compound & space group & system & functional & remark & highest-frequency Γ mode without LO–TO splitting [1/cm] \\
\hline
MgZnSSe & P63mc & at 1 GPa & PBEsol & without LO-TO splitting & 363 \\
AuYBa2O6 & Fm-3m & - & optPBE-vdW & without LO-TO splitting & 693 \\